DFT results

Formula  Symmetry  System  Method  Remark  Result
scandium lead tin oxide (Sc$_{2}$PbSnO$_{6}$)  No. 146  +3% biaxial (0001) strain at constant perpendicular cell length  SevenNet-l3i5 (machine-learned potential)  -  strain energy E$_{s}$ 25.02 meV atom⁻¹; mean in-plane normal stress in the tension-positive convention 9.396 GPa
ScRuCo2C  P4/mmm  +1% biaxial strain in the (001) plane  HSE06  doubtful  strain energy E$_{s}$ 2.809 meV atom⁻¹; mean in-plane normal stress in the tension-positive convention 3.656 GPa
magnesium bismuth oxide (MgBi$_{4}$O$_{8}$)  No. 2  +2% equibiaxial strain in (001)  LDA  -  strain energy E$_{s}$ 6.351 meV atom⁻¹; mean in-plane normal stress in the tension-positive convention 3.567 GPa
Ca3N2  P-3m1  -1.2% biaxial strain in the (10-10) plane  r²SCAN  -  strain energy E$_{s}$ 0.774 meV atom⁻¹; mean in-plane normal stress in the tension-positive convention -0.596 GPa
rubidium thallium indium oxide (Rb$_{2}$TlInO$_{4}$)  No. 10  +2% biaxial (010) strain at constant perpendicular cell length  r2SCAN+D3(BJ)-ATM  -  strain energy E$_{s}$ 7.951 meV atom⁻¹; mean in-plane normal stress in the tension-positive convention 3.769 GPa
ordered In$_{0.25}$Ga$_{0.5}$Al$_{0.25}$As  No. 25  +2.4% biaxial (100) strain at constant perpendicular cell length  r2SCAN+D3(BJ)-ATM  -  strain energy E$_{s}$ 14.22 meV atom⁻¹; mean in-plane normal stress in the tension-positive convention 3.772 GPa
CuPt-ordered GaP$_{0.5}$As$_{0.5}$  No. 160  -0.5% equibiaxial strain in (0001)  MS0  -  strain energy E$_{s}$ 0.702 meV atom⁻¹; mean in-plane normal stress in the tension-positive convention -1.034 GPa
hexagonal gallium(III) nitride  -  +3% biaxial (10$\bar{1}$0) strain at constant perpendicular cell length  PBEsol  -  strain energy E$_{s}$ 27.23 meV atom⁻¹; mean in-plane normal stress in the tension-positive convention 11.98 GPa
AuAlS2  P2/c  +2.25% uniaxial strain along [001], other dimensions held  r²SCAN  -  strain energy E$_{s}$ 3.983 meV atom⁻¹; tension-positive uniaxial stress 2.934 GPa
InGa$_{5}$Te$_{3}$Se$_{3}$  No. 8  -1% uniaxial strain parallel to [010]  rVV10  -  strain energy E$_{s}$ 0.522 meV atom⁻¹; tension-positive uniaxial stress -0.577 GPa
AlBN2  Pmc21  +1% biaxial strain in the (001) plane, other dimensions held  PBEsol  -  strain energy E$_{s}$ 3.094 meV atom⁻¹; mean in-plane normal stress in the tension-positive convention 6.182 GPa
Bi$_{2}$S$_{2}$Se  No. 166  +1.6% uniaxial strain parallel to [1$\bar{1}$00]  rev-vdW-DF2  -  strain energy E$_{s}$ 1.346 meV atom⁻¹; tension-positive uniaxial stress 0.993 GPa
strontium metavanadate  No. 12  +0.8% equibiaxial strain in (010)  PBEsol  -  strain energy E$_{s}$ 0.564 meV atom⁻¹; mean in-plane normal stress in the tension-positive convention 0.837 GPa
high-pressure clinoenstatite (magnesium metasilicate)  -  -1.5% equibiaxial strain in (001)  PBEsol  -  strain energy E$_{s}$ 3.384 meV atom⁻¹; mean in-plane normal stress in the tension-positive convention -3.697 GPa
Cd3HgSb4As4  R3m  +4.5% biaxial strain in the (0001) plane, other dimensions held  PBEsol  doubtful  strain energy E$_{s}$ 28.32 meV atom⁻¹
ordered AlP$_{0.25}$As$_{0.5}$Sb$_{0.25}$  No. 160  +3% [0001] uniaxial strain, lateral dimensions fixed  LDA  -  strain energy E$_{s}$ 9.122 meV atom⁻¹; tension-positive uniaxial stress 4.083 GPa
MgCd5S6  Cm  -1.2% biaxial strain in the (010) plane  PET-MAD-S 1.6+D3(BJ) (machine-learned potential)  -  strain energy E$_{s}$ 1.817 meV atom⁻¹; mean in-plane normal stress in the tension-positive convention -0.975 GPa
Hf2GaN  P63/mmc  +1.5% uniaxial strain along [1-100], other dimensions held  PET-OMat-S (machine-learned potential)  -  strain energy E$_{s}$ 2.826 meV atom⁻¹; tension-positive uniaxial stress 3.821 GPa
gold bismuth sulfide (AuBiS$_{2}$)  No. 166  -0.75% equibiaxial strain in (0001)  r²SCAN  -  strain energy E$_{s}$ 0.514 meV atom⁻¹; mean in-plane normal stress in the tension-positive convention -0.385 GPa
KNa$_{2}$TlBrCl$_{3}$  No. 6  -3% equibiaxial strain in (001)  r²SCAN  -  strain energy E$_{s}$ 4.974 meV atom⁻¹; mean in-plane normal stress in the tension-positive convention -0.983 GPa
Ruddlesden-Popper dibarium stannate  -  -0.8% equibiaxial strain in (001)  optB88-vdW  -  strain energy E$_{s}$ 1.154 meV atom⁻¹; mean in-plane normal stress in the tension-positive convention -1.488 GPa
Fr$_{2}$NaGaCl$_{5}$F  No. 107  +3.6% shear deformation between [110] and [001]  PET-MAD-S 1.6 (machine-learned potential)  -  strain energy E$_{s}$ 1.606 meV atom⁻¹; τ$_{shear}$ 0.584 GPa
GeS2  I-42d  +1.2% biaxial strain in the (110) plane  PBEsol  -  strain energy E$_{s}$ 0.878 meV atom⁻¹; mean in-plane normal stress in the tension-positive convention 0.503 GPa
zinc-blende CdTe  F-43m  +3% uniaxial strain along [001], other dimensions held  r²SCAN  -  strain energy E$_{s}$ 4.435 meV atom⁻¹; tension-positive uniaxial stress 1.511 GPa